DFT results

La₂CrCu₃P₄ in P4̄m2, lattice parameters set to La₂CrIr₃P₄ values by PBEsol+DMFT → calculated VBM–CBM gap 0.00 eV
InGaCdO₄ in R3m, lattice parameters set to InGaZnO₄ values by LDA → calculated VBM–CBM gap 1.04 eV
TaRu₃ in Pm3̄m by HISS → calculated VBM–CBM gap 0.00 eV
NaLa2TaO6 in P21/c, -1% biaxial strain in the (001) plane by GGA-PBEsol → calculated VBM–CBM gap 4.12 eV